Relaxed structures from a DFT study of Al3Sc (Pm-3m); L12 structure, under a constant hydrostatic pressure of 8 GPa, in shear on (111) along [11-2]

They can include metastable forms, forms that only their symmetry keeps from distorting, and reference structures, such as a clean host or a free molecule. Many lattices were held, and may come from another functional.

The crystal (Al3Sc), relaxed in r2SCAN with the lattice free, under a hydrostatic pressure of 8 GPa:
{"group": "Pm-3m", "cell": {"a": 3.984}, "sites": [["Al", "3c", 0, 0.5, 0.5], ["Sc", "1a", 0, 0, 0]]}

The crystal (Al3Sc), relaxed in r2SCAN with its shear strain held at 1.4% and its other strains free, under a hydrostatic pressure of 8 GPa:
{"group": "C2/m", "cell": {"a": 5.672, "b": 5.637, "c": 3.957, "beta": 90.23}, "sites": [["Al", "2b", 0, 0.5, 0], ["Al", "4f", 0.25, 0.25, 0.5], ["Sc", "2a", 0, 0, 0]]}

The crystal (Al3Sc), relaxed in r2SCAN with its shear strain held at 3.5% and its other strains free, under a hydrostatic pressure of 8 GPa:
{"group": "C2/m", "cell": {"a": 5.73, "b": 5.641, "c": 3.917, "beta": 90.51}, "sites": [["Al", "2b", 0, 0.5, 0], ["Al", "4f", 0.25, 0.25, 0.5], ["Sc", "2a", 0, 0, 0]]}

The crystal (Al3Sc), relaxed in r2SCAN with its shear strain held at 7% and its other strains free, under a hydrostatic pressure of 8 GPa:
{"group": "C2/m", "cell": {"a": 5.834, "b": 5.645, "c": 3.851, "beta": 90.82}, "sites": [["Al", "2b", 0, 0.5, 0], ["Al", "4f", 0.25, 0.25, 0.5], ["Sc", "2a", 0, 0, 0]]}

The crystal (Al3Sc), relaxed in r2SCAN with its shear strain held at 10.5% and its other strains free, under a hydrostatic pressure of 8 GPa:
{"group": "C2/m", "cell": {"a": 5.948, "b": 5.642, "c": 3.789, "beta": 90.91}, "sites": [["Al", "2b", 0, 0.5, 0], ["Al", "4f", 0.25, 0.25, 0.5], ["Sc", "2a", 0, 0, 0]]}

The crystal (Al3Sc), relaxed in r2SCAN with its shear strain held at 14% and its other strains free, under a hydrostatic pressure of 8 GPa:
{"group": "C2/m", "cell": {"a": 6.076, "b": 5.629, "c": 3.735, "beta": 90.86}, "sites": [["Al", "2b", 0, 0.5, 0], ["Al", "4f", 0.25, 0.25, 0.5], ["Sc", "2a", 0, 0, 0]]}

The crystal (Al3Sc), relaxed in r2SCAN with its shear strain held at 17.5% and its other strains free, under a hydrostatic pressure of 8 GPa:
{"group": "C2/m", "cell": {"a": 6.209, "b": 5.615, "c": 3.684, "beta": 90.75}, "sites": [["Al", "2b", 0, 0.5, 0], ["Al", "4f", 0.25, 0.25, 0.5], ["Sc", "2a", 0, 0, 0]]}

The crystal (Al3Sc), relaxed in r2SCAN with its shear strain held at 21% and its other strains free, under a hydrostatic pressure of 8 GPa:
{"group": "C2/m", "cell": {"a": 6.335, "b": 5.607, "c": 3.629, "beta": 90.6}, "sites": [["Al", "2b", 0, 0.5, 0], ["Al", "4f", 0.25, 0.25, 0.5], ["Sc", "2a", 0, 0, 0]]}

The crystal (Al3Sc), relaxed in r2SCAN with its shear strain held at 24.5% and its other strains free, under a hydrostatic pressure of 8 GPa:
{"group": "C2/m", "cell": {"a": 6.454, "b": 5.615, "c": 3.569, "beta": 90.37}, "sites": [["Al", "2b", 0, 0.5, 0], ["Al", "4f", 0.25, 0.25, 0.5], ["Sc", "2a", 0, 0, 0]]}

The crystal (Al3Sc), relaxed in r2SCAN with its shear strain held at 22.75% and its other strains free, under a hydrostatic pressure of 8 GPa:
{"group": "C2/m", "cell": {"a": 6.396, "b": 5.609, "c": 3.6, "beta": 90.48}, "sites": [["Al", "2b", 0, 0.5, 0], ["Al", "4f", 0.25, 0.25, 0.5], ["Sc", "2a", 0, 0, 0]]}

The crystal (Al3Sc), relaxed in r2SCAN with its shear strain held at 21.88% and its other strains free, under a hydrostatic pressure of 8 GPa:
{"group": "C2/m", "cell": {"a": 6.368, "b": 5.607, "c": 3.616, "beta": 90.54}, "sites": [["Al", "2b", 0, 0.5, 0], ["Al", "4f", 0.25, 0.25, 0.5], ["Sc", "2a", 0, 0, 0]]}

The crystal (Al3Sc), relaxed in r2SCAN with its shear strain held at 19.51% and its other strains free, under a hydrostatic pressure of 8 GPa:
{"group": "C2/m", "cell": {"a": 6.282, "b": 5.609, "c": 3.653, "beta": 90.66}, "sites": [["Al", "2b", 0, 0.5, 0], ["Al", "4f", 0.25, 0.25, 0.5], ["Sc", "2a", 0, 0, 0]]}

The crystal (Al3Sc), relaxed in PBEsol with the lattice free, under a hydrostatic pressure of 8 GPa:
{"group": "Pm-3m", "cell": {"a": 3.973}, "sites": [["Al", "3c", 0, 0.5, 0.5], ["Sc", "1a", 0, 0, 0]]}

The crystal (Al3Sc), relaxed in PBEsol with its shear strain held at 1.4% and its other strains free, under a hydrostatic pressure of 8 GPa:
{"group": "C2/m", "cell": {"a": 5.655, "b": 5.621, "c": 3.945, "beta": 90.23}, "sites": [["Al", "2b", 0, 0.5, 0], ["Al", "4f", 0.25, 0.25, 0.5], ["Sc", "2a", 0, 0, 0]]}

The crystal (Al3Sc), relaxed in PBEsol with its shear strain held at 3.5% and its other strains free, under a hydrostatic pressure of 8 GPa:
{"group": "C2/m", "cell": {"a": 5.713, "b": 5.624, "c": 3.905, "beta": 90.51}, "sites": [["Al", "2b", 0, 0.5, 0], ["Al", "4f", 0.25, 0.25, 0.5], ["Sc", "2a", 0, 0, 0]]}

The crystal (Al3Sc), relaxed in PBEsol with its shear strain held at 7% and its other strains free, under a hydrostatic pressure of 8 GPa:
{"group": "C2/m", "cell": {"a": 5.817, "b": 5.628, "c": 3.84, "beta": 90.82}, "sites": [["Al", "2b", 0, 0.5, 0], ["Al", "4f", 0.25, 0.25, 0.5], ["Sc", "2a", 0, 0, 0]]}

The crystal (Al3Sc), relaxed in PBEsol with its shear strain held at 10.5% and its other strains free, under a hydrostatic pressure of 8 GPa:
{"group": "C2/m", "cell": {"a": 5.932, "b": 5.624, "c": 3.779, "beta": 90.92}, "sites": [["Al", "2b", 0, 0.5, 0], ["Al", "4f", 0.25, 0.25, 0.5], ["Sc", "2a", 0, 0, 0]]}

The crystal (Al3Sc), relaxed in PBEsol with its shear strain held at 14% and its other strains free, under a hydrostatic pressure of 8 GPa:
{"group": "C2/m", "cell": {"a": 6.06, "b": 5.612, "c": 3.725, "beta": 90.87}, "sites": [["Al", "2b", 0, 0.5, 0], ["Al", "4f", 0.25, 0.25, 0.5], ["Sc", "2a", 0, 0, 0]]}

The crystal (Al3Sc), relaxed in PBEsol with its shear strain held at 21% and its other strains free, under a hydrostatic pressure of 8 GPa:
{"group": "C2/m", "cell": {"a": 6.32, "b": 5.589, "c": 3.621, "beta": 90.59}, "sites": [["Al", "2b", 0, 0.5, 0], ["Al", "4f", 0.25, 0.25, 0.5], ["Sc", "2a", 0, 0, 0]]}

The crystal (Al3Sc), relaxed in PBEsol with its shear strain held at 24.5% and its other strains free, under a hydrostatic pressure of 8 GPa:
{"group": "C2/m", "cell": {"a": 6.439, "b": 5.597, "c": 3.562, "beta": 90.37}, "sites": [["Al", "2b", 0, 0.5, 0], ["Al", "4f", 0.25, 0.25, 0.5], ["Sc", "2a", 0, 0, 0]]}

The crystal (Al3Sc), relaxed in PBEsol with its shear strain held at 17.5% and its other strains free, under a hydrostatic pressure of 8 GPa:
{"group": "C2/m", "cell": {"a": 6.193, "b": 5.597, "c": 3.674, "beta": 90.73}, "sites": [["Al", "2b", 0, 0.5, 0], ["Al", "4f", 0.25, 0.25, 0.5], ["Sc", "2a", 0, 0, 0]]}

The crystal (Al3Sc), relaxed in RPBE with the lattice free, under a hydrostatic pressure of 8 GPa:
{"group": "Pm-3m", "cell": {"a": 4.025}, "sites": [["Al", "3c", 0, 0.5, 0.5], ["Sc", "1a", 0, 0, 0]]}

The crystal (Al3Sc), relaxed in RPBE with its shear strain held at 1.4% and its other strains free, under a hydrostatic pressure of 8 GPa:
{"group": "C2/m", "cell": {"a": 5.73, "b": 5.694, "c": 3.997, "beta": 90.23}, "sites": [["Al", "2b", 0, 0.5, 0], ["Al", "4f", 0.25, 0.25, 0.5], ["Sc", "2a", 0, 0, 0]]}

The crystal (Al3Sc), relaxed in RPBE with its shear strain held at 3.5% and its other strains free, under a hydrostatic pressure of 8 GPa:
{"group": "C2/m", "cell": {"a": 5.789, "b": 5.697, "c": 3.957, "beta": 90.52}, "sites": [["Al", "2b", 0, 0.5, 0], ["Al", "4f", 0.25, 0.25, 0.5], ["Sc", "2a", 0, 0, 0]]}

The crystal (Al3Sc), relaxed in RPBE with its shear strain held at 7% and its other strains free, under a hydrostatic pressure of 8 GPa:
{"group": "C2/m", "cell": {"a": 5.896, "b": 5.698, "c": 3.892, "beta": 90.83}, "sites": [["Al", "2b", 0, 0.5, 0], ["Al", "4f", 0.25, 0.25, 0.5], ["Sc", "2a", 0, 0, 0]]}

The crystal (Al3Sc), relaxed in RPBE with its shear strain held at 10.5% and its other strains free, under a hydrostatic pressure of 8 GPa:
{"group": "C2/m", "cell": {"a": 6.014, "b": 5.693, "c": 3.831, "beta": 90.93}, "sites": [["Al", "2b", 0, 0.5, 0], ["Al", "4f", 0.25, 0.25, 0.5], ["Sc", "2a", 0, 0, 0]]}

The crystal (Al3Sc), relaxed in RPBE with its shear strain held at 14% and its other strains free, under a hydrostatic pressure of 8 GPa:
{"group": "C2/m", "cell": {"a": 6.147, "b": 5.675, "c": 3.779, "beta": 90.86}, "sites": [["Al", "2b", 0, 0.5, 0], ["Al", "4f", 0.25, 0.25, 0.5], ["Sc", "2a", 0, 0, 0]]}

The crystal (Al3Sc), relaxed in RPBE with its shear strain held at 17.5% and its other strains free, under a hydrostatic pressure of 8 GPa:
{"group": "C2/m", "cell": {"a": 6.282, "b": 5.661, "c": 3.728, "beta": 90.74}, "sites": [["Al", "2b", 0, 0.5, 0], ["Al", "4f", 0.25, 0.25, 0.5], ["Sc", "2a", 0, 0, 0]]}

The crystal (Al3Sc), relaxed in RPBE with its shear strain held at 21% and its other strains free, under a hydrostatic pressure of 8 GPa:
{"group": "C2/m", "cell": {"a": 6.412, "b": 5.651, "c": 3.675, "beta": 90.59}, "sites": [["Al", "2b", 0, 0.5, 0], ["Al", "4f", 0.25, 0.25, 0.5], ["Sc", "2a", 0, 0, 0]]}

The crystal (Al3Sc), relaxed in RPBE with its shear strain held at 24.5% and its other strains free, under a hydrostatic pressure of 8 GPa:
{"group": "C2/m", "cell": {"a": 6.534, "b": 5.657, "c": 3.616, "beta": 90.38}, "sites": [["Al", "2b", 0, 0.5, 0], ["Al", "4f", 0.25, 0.25, 0.5], ["Sc", "2a", 0, 0, 0]]}

The crystal (Al3Sc), relaxed in RPBE with its shear strain held at 22.75% and its other strains free, under a hydrostatic pressure of 8 GPa:
{"group": "C2/m", "cell": {"a": 6.475, "b": 5.652, "c": 3.646, "beta": 90.49}, "sites": [["Al", "2b", 0, 0.5, 0], ["Al", "4f", 0.25, 0.25, 0.5], ["Sc", "2a", 0, 0, 0]]}

The crystal (Al3Sc), relaxed in RPBE with its shear strain held at 21.88% and its other strains free, under a hydrostatic pressure of 8 GPa:
{"group": "C2/m", "cell": {"a": 6.445, "b": 5.65, "c": 3.661, "beta": 90.55}, "sites": [["Al", "2b", 0, 0.5, 0], ["Al", "4f", 0.25, 0.25, 0.5], ["Sc", "2a", 0, 0, 0]]}

The crystal (Al3Sc), relaxed in RPBE with its shear strain held at 19.6% and its other strains free, under a hydrostatic pressure of 8 GPa:
{"group": "C2/m", "cell": {"a": 6.361, "b": 5.654, "c": 3.696, "beta": 90.66}, "sites": [["Al", "2b", 0, 0.5, 0], ["Al", "4f", 0.25, 0.25, 0.5], ["Sc", "2a", 0, 0, 0]]}
